Computed values

## reaction HfBr$_4$(g) + 8 SiH$_2$I$_2$(g) → HfSi$_2$(s) + 4 SiI$_4$(g) + 2 SiBr$_2$(g) + 8 H$_2$(g), per HfBr$_4$ consumed
optB88-vdW//rev-vdW-DF2 results
remark: this method missed its lab check, putting depositions too far uphill
electronic reaction energy: 3.43 eV
reaction free energy with each gas at 1 bar (200 °C): 1.04 eV
reaction free energy with each gas at 1 bar (300 °C): 0.61 eV
reaction free energy with each gas at 1 bar (400 °C): 0.16 eV

## the reaction Ir(hfac)(CO)2(g) + 1/2 N2H4(g) → Ir(s) + 2 CF3CHO(g) + HCN(g) + 2 CO(g), hfac: hexafluoroacetylacetonate
optB88-vdW//rev-vdW-DF2 results
remark: this method missed its lab check, putting depositions too far uphill
electronic reaction energy: 3.16 eV
reaction free energy with each gas at 1 bar (200 °C): -0.03 eV
reaction free energy with each gas at 1 bar (300 °C): -0.62 eV
reaction free energy with each gas at 1 bar (400 °C): -1.21 eV

## net process consuming one WCl$_5$(g) and 5/6 B$_2$H$_6$(g) and releasing 5/3 BCl$_3$(g) and 5/2 H$_2$(g) per atom of solid W deposited
rev-vdW-DF2 results
remark: this method missed its lab check, putting depositions too far uphill
electronic reaction energy: -1.62 eV
reaction free energy with each gas at 1 bar (200 °C): -3.15 eV
reaction free energy with each gas at 1 bar (300 °C): -3.40 eV
reaction free energy with each gas at 1 bar (400 °C): -3.66 eV

## reaction NiCp(NO)(g) + 11 O3(g) → Ni(s) + 5 CO2(g) + 3/2 H2(g) + NO(g) + 11 O2(g) + H2O(g)
RPBE//rev-vdW-DF2 results
remark: this method missed its lab check, putting depositions too far uphill
electronic reaction energy: -37.66 eV
reaction free energy with each gas at 1 bar (200 °C): -42.76 eV
reaction free energy with each gas at 1 bar (300 °C): -43.81 eV
reaction free energy with each gas at 1 bar (400 °C): -44.84 eV

## reaction 49/13 ZrAl3(s) + Zr(N(CH3)2)3Cp(g) → 27/13 Al4C3(s) + 3 AlN(s) + 62/13 ZrC(s) + 23/2 H2(g)
rev-vdW-DF2 results
remark: this method missed its lab check, putting depositions too far uphill
electronic reaction energy: -9.28 eV
reaction free energy with each gas at 1 bar (200 °C): -16.95 eV
reaction free energy with each gas at 1 bar (300 °C): -17.99 eV
reaction free energy with each gas at 1 bar (400 °C): -19.06 eV

## reaction TiI4(g) + 7/3 SiH3CH3(g) → TiSi(s) + 4/3 SiI3CH3(g) + 3 H2(g) + CH4(g)
rev-vdW-DF2 results
remark: this method missed its lab check, putting depositions too far uphill
electronic reaction energy: -0.44 eV
reaction free energy with each gas at 1 bar (200 °C): -1.30 eV
reaction free energy with each gas at 1 bar (300 °C): -1.46 eV
reaction free energy with each gas at 1 bar (400 °C): -1.63 eV

## reaction MoOF4(g) + 3/16 chd(g) → Mo(s) + 1/8 CF4(g) + CF2O(g) + 3/2 HF(g), chd: 1,3-cyclohexadiene
optB88-vdW//rev-vdW-DF2 results
remark: this method missed its lab check, putting depositions too far uphill
electronic reaction energy: 3.42 eV
reaction free energy with each gas at 1 bar (200 °C): 2.45 eV
reaction free energy with each gas at 1 bar (300 °C): 2.26 eV
reaction free energy with each gas at 1 bar (400 °C): 2.07 eV

## reaction Ru(hfac)2(CO)2(g) + CH3CH(CH3)OH(g) → Ru(s) + 2 Hhfac(g) + CH3C(CH3)O(g) + 2 CO(g), Hhfac: hexafluoroacetylacetone (enol), hfac: hexafluoroacetylacetonate
optB88-vdW//rev-vdW-DF2 results
remark: this method missed its lab check, putting depositions too far uphill
electronic reaction energy: 2.86 eV
reaction free energy with each gas at 1 bar (200 °C): 0.05 eV
reaction free energy with each gas at 1 bar (300 °C): -0.48 eV
reaction free energy with each gas at 1 bar (400 °C): -1.00 eV

## reaction Pt(CH2CHCH2)2(g) → Pt(s) + 2 CH2CCH2(g) + H2(g)
r²SCAN+rVV10//rev-vdW-DF2 results
remark: this method missed its lab check, putting depositions too far uphill
electronic reaction energy: 2.03 eV
reaction free energy with each gas at 1 bar (200 °C): 0.21 eV
reaction free energy with each gas at 1 bar (300 °C): -0.10 eV
reaction free energy with each gas at 1 bar (400 °C): -0.41 eV

## the reaction Ni(EtCp)2(g) + 2 SiH2I2(g) → NiSi2(s) + 2 cyclo[C(CHCH3)CHCHCHCH](g) + 3 H2(g) + 2 I2(g)
rev-vdW-DF2 results
remark: this method missed its lab check, putting depositions too far uphill
electronic reaction energy: 2.70 eV
reaction free energy with each gas at 1 bar (200 °C): 0.02 eV
reaction free energy with each gas at 1 bar (300 °C): -0.46 eV
reaction free energy with each gas at 1 bar (400 °C): -0.94 eV

## the reaction 21/5 CuAl(s) + [CuI]3(g) → 4/5 Cu9Al4(s) + AlI3(s)
RPBE//rev-vdW-DF2 results
remark: this method missed its lab check, putting depositions too far uphill
electronic reaction energy: -1.96 eV
reaction free energy with each gas at 1 bar (200 °C): -0.97 eV
reaction free energy with each gas at 1 bar (300 °C): -0.78 eV
reaction free energy with each gas at 1 bar (400 °C): -0.60 eV

## reaction TaH3Cp2(g) + 6 SiH2I2(g) → TaSi2(s) + cyclo[CH(SiH3)CHCHCHCH](g) + 3 SiI4(g) + 5/3 CH3CCH(g) + 31/6 H2(g)
rev-vdW-DF2 results
remark: this method missed its lab check, putting depositions too far uphill
electronic reaction energy: 1.40 eV
reaction free energy with each gas at 1 bar (200 °C): -0.78 eV
reaction free energy with each gas at 1 bar (300 °C): -1.21 eV
reaction free energy with each gas at 1 bar (400 °C): -1.64 eV

## reaction of IrF$_6$(g) with 1/2 Si$_3$H$_8$(g) to give IrSi(s), 1/2 SiF$_4$(g) and 4 HF(g)
RPBE//rev-vdW-DF2 results
remark: this method missed its lab check, putting depositions too far uphill
electronic reaction energy: -9.71 eV
reaction free energy with each gas at 1 bar (200 °C): -11.35 eV
reaction free energy with each gas at 1 bar (300 °C): -11.73 eV
reaction free energy with each gas at 1 bar (400 °C): -12.10 eV

## reaction 2 MoCl4(g) + 8/3 (CH3)2NNH2(g) → Mo2N(s) + 8/3 CH3NCH2(g) + 5/6 N2(g) + 8 HCl(g)
rev-vdW-DF2 results
remark: this method missed its lab check, putting depositions too far uphill
electronic reaction energy: 1.28 eV
reaction free energy with each gas at 1 bar (200 °C): -4.12 eV
reaction free energy with each gas at 1 bar (300 °C): -5.03 eV
reaction free energy with each gas at 1 bar (400 °C): -5.95 eV

## the reaction MoBr4(g) + 1/2 N2H4(g) → MoN(s) + 2 Br2(g) + H2(g)
RPBE//rev-vdW-DF2 results
remark: this method missed its lab check, putting depositions too far uphill
electronic reaction energy: 2.30 eV
reaction free energy with each gas at 1 bar (200 °C): 1.41 eV
reaction free energy with each gas at 1 bar (300 °C): 1.28 eV
reaction free energy with each gas at 1 bar (400 °C): 1.16 eV

## reaction Co(iPr-amd)2(g) + Si2H6(g) → CoSi2(s) + 4 CH3CCH(g) + 2 CH3CN(g) + 9 H2(g) + N2(g), iPr-amd: N,N'-diisopropylacetamidinate
r²SCAN+rVV10//rev-vdW-DF2 results
remark: this method missed its lab check, putting depositions too far uphill
electronic reaction energy: 12.57 eV
reaction free energy with each gas at 1 bar (200 °C): 0.97 eV
reaction free energy with each gas at 1 bar (300 °C): -1.03 eV
reaction free energy with each gas at 1 bar (400 °C): -3.03 eV